Calculations on Ti4ZnCoN2 (Amm2) (biaxially strained by -1.2% in the (010) plane) with PET-OMat-S (machine-learned potential) yield a V/N of 12.0 Å3/atom.
With HSE03, we obtain for AgBi3Se6 (P-1) a V/N of 28.1 Å3/atom.
With MACE-MPA-0 (machine-learned potential), we obtain for Hf3TiCN3 (Amm2) (remark: without LO-TO splitting) a highest phonon wavenumber at q = 0 (without LO–TO splitting) of 599 1/cm.
With MACE-MPA-0 (machine-learned potential), we obtain for CsCuTe (P21/m) a V/N of 43.7 Å3/atom.